Ca6Ag2NS [P21/c, No. 14] by r2SCAN+rVV10 => mean Bader basin volume (Ca) 16.1 Å³, mean Bader basin volume (Ag) 53.2 Å³, mean Bader basin volume (N) 21.3 Å³, mean Bader basin volume (S) 32.5 Å³
Zr6MoIn5 [P2/m, No. 10] by r2SCAN => mean Bader basin volume (Zr) 17.6 Å³, mean Bader basin volume (Mo) 24.8 Å³, mean Bader basin volume (In) 25.2 Å³
C8H7NO3S [P21/m] by r2SCAN+rVV10 => mean Bader basin volume (C) 9.9 Å³, mean Bader basin volume (H) 6.3 Å³, mean Bader basin volume (O) 18.9 Å³, mean Bader basin volume (N) 10.9 Å³, mean Bader basin volume (S) 5.9 Å³
HfZr3In2C2 [P3m1, No. 156] by r2SCAN => mean Bader basin volume (Hf) 14.4 Å³, mean Bader basin volume (Zr) 14.6 Å³, mean Bader basin volume (In) 28.9 Å³, mean Bader basin volume (C) 14.8 Å³